Calculated properties

Calculations on Heusler MnFe2Ge with r2SCAN+SOC yield an average DOS within approximately ±0.2 eV of the Fermi level of 0.907 states/eV per atom, a maximum local spin moment of 2.283 Bohr magnetons and a maximum on-site orbital magnetic moment (absolute value) of 0.054 Bohr magnetons.